Calculated properties

| formula | symmetry | theory | result |
|---|---|---|---|
| AuPt$_4$Ba$_2$As$_3$ | P$\bar{4}$m2 | r2SCAN meta-GGA | EFG tensor eigenvalue V$_{zz}$ for Ba -1.27 ×10²¹ V/m²; quadrupole asymmetry parameter for barium 0.36; magnitude of C$_Q$(Ba) 7.26 MHz; highest nuclear quadrupole resonance frequency of barium 3.71 MHz |
| IrSrF$_6$ | C2/m | r2SCAN meta-GGA | EFG tensor eigenvalue V$_{zz}$ for Sr -3.35 ×10²¹ V/m²; quadrupole asymmetry parameter for strontium 0.53; magnitude of C$_Q$(Sr) 24.7 MHz; highest nuclear quadrupole resonance frequency of strontium 4.02 MHz |
| Sc4MgCu2Au | R-3m | r2SCAN meta-GGA | EFG tensor eigenvalue V$_{zz}$ for Mg -0.68 ×10²¹ V/m²; quadrupole asymmetry parameter for magnesium 0.00; magnitude of C$_Q$(Mg) 3.28 MHz; highest nuclear quadrupole resonance frequency of magnesium 0.983 MHz; EFG tensor eigenvalue V$_{zz}$ for Cu 1.52 ×10²¹ V/m²; quadrupole asymmetry parameter for copper 0.00 |
| BiGaCl4 | C2/c | r2SCAN+rVV10 | EFG tensor eigenvalue V$_{zz}$ for Ga -1.38 ×10²¹ V/m²; quadrupole asymmetry parameter for gallium 0.86; magnitude of C$_Q$(Ga) 5.70 MHz; highest nuclear quadrupole resonance frequency of gallium 3.18 MHz; EFG tensor eigenvalue V$_{zz}$ for Bi -6.03 ×10²¹ V/m²; quadrupole asymmetry parameter for bismuth 0.82 |
| PtCdBa$_3$O$_6$ | R$\bar{3}$c | r2SCAN meta-GGA | EFG tensor eigenvalue V$_{zz}$ for O 10.6 ×10²¹ V/m²; quadrupole asymmetry parameter for oxygen 0.47; magnitude of C$_Q$(O) 6.55 MHz; highest nuclear quadrupole resonance frequency of oxygen 1.89 MHz |
| MoTaRa$_2$O$_6$ | Fm$\bar{3}$m | r2SCAN+U | EFG tensor eigenvalue V$_{zz}$ for Ra -0.02 ×10²¹ V/m²; quadrupole asymmetry parameter for radium 0.00; EFG tensor eigenvalue V$_{zz}$ for Ta -0.113 ×10²¹ V/m²; quadrupole asymmetry parameter for tantalum 0.00; magnitude of C$_Q$(Ta) 8.67 MHz; highest nuclear quadrupole resonance frequency of tantalum 1.86 MHz |
| AlY$_2$LaO | P4/mmm | r2SCAN meta-GGA | EFG tensor eigenvalue V$_{zz}$ for Al 0.73 ×10²¹ V/m²; quadrupole asymmetry parameter for aluminum 0.00; magnitude of C$_Q$(Al) 2.59 MHz; highest nuclear quadrupole resonance frequency of aluminum 0.777 MHz; EFG tensor eigenvalue V$_{zz}$ for O -1.55 ×10²¹ V/m²; quadrupole asymmetry parameter for oxygen 0.00 |
| ordered Mg$_{1.5}$Zn$_{3.5}$Cu | R$\bar{3}$m | r2SCAN meta-GGA | EFG tensor eigenvalue V$_{zz}$ for Cu -1.76 ×10²¹ V/m²; quadrupole asymmetry parameter for copper 0.00; magnitude of C$_Q$(Cu) 9.34 MHz; highest nuclear quadrupole resonance frequency of copper 4.67 MHz |